rev-vdW-DF2 predicts that WMoTe4 (space group P-6m2) has a volume per atom of 25 Å³ per atom.